- Mo_6/θ-TaN(0001) with 1 ML NH occupying the next N sites, lowest-energy structure found, unreacted with the surface: PBEsol (remark: the same calculation in r2SCAN+rVV10 missed its lab check; a larger cell may hold a lower, longer shape; rests on an intact structure that is metastable against reacting with the surface; an idealized termination) island binding energy per atom with respect to well-separated adatoms (> 0 if bound) 1.02 eV, excess energy per atom relative to the bulk metal 2.40 eV, E_b/n relative to isolated gas-phase atoms (positive = bound) 4.72 eV, energy to split into supported clusters of 4 and 2 atoms 1.80 eV, energy to split into supported clusters of 3 and 3 atoms 1.68 eV
- rearranged fluorinated wurtzite ZnO(10-10) with surface F, after HF adsorption to a coverage of 1.5 nm⁻², removal of one surface atom as ZnF2(g), A = 1.34 nm² per surface cell: r2SCAN+rVV10 (remark: not checked against measurements; a rebuilt layer, which a real surface needn't reach; an upper bound) energy of removal at the most favourable site found, using surface ligands where any are needed 3.23 eV
- gaseous CHFI2⁻, doublet, anion of: fluorodiiodomethane: ωB97X-D3(BJ) C–H distance 1.089 Å, C–F distance 1.356 Å, center-to-ligand d_min(C–I) 2.150 Å, max. central atom-ligand distance d(C-I) 2.825 Å, ∠F–C–H 110 degrees, smallest F–C–I bond angle 109 degrees
- aqueous conversion of [Ni(C6H12NO4)(H2O)2]⁺ (octahedral, triplet, ligand bound by 2 alcohol OH, 1 amine N and 1 carboxyl O, protonated at coordinated alcohol O ×2) to [Ni(C6H12NO4)(H2O)3]⁺ (octahedral, triplet, ligand bound by 1 alcohol OH, 1 amine N and 1 carboxyl O, protonated at alcohol O and coordinated alcohol O), balanced by liquid water; ligand, in any protonation state: bicinate: LC-ωPBE-D3(BJ)/SMD//B3LYP-D4 with no outer waters (remark: not checked against measurements) ΔG⦵ at 25 °C 15.9 kJ/mol